Calculated properties

| crystal | symmetry | system | theory | remark | result |
|---|---|---|---|---|---|
| first intermediate in the aqueous cleavage of the Ti-N bond of Ti(OOH)(OH)2-NHTi(OH)3 (a cluster model of titanium nitride in peroxide) by H2O2 (keeping its O-O bond) | - | 3 further explicit waters, etchant at 1 mol/L, a path on which the metal first binds the new group; at this point: with the bond whole and a new group other than water on the metal | B3LYP-D4/C-PCM | - | Ti-N bond distance (bond to the leaving group) 2.114 Å |
| diamond cubic Si | Fd-3m | Zn on Si's site next to interstitial Cu, net spin 2 μB at charge +1 and 1 μB at charge 0 | HISS | the spin is unsure; from an extrapolated curve; such barriers missed their lab check, and real ones can be far lower | classical barrier to electron trapping by the defect in charge state +1, from configuration-coordinate curves 1.76 eV; classical barrier to hole trapping by the defect in charge state 0, from configuration-coordinate curves 0.00 eV |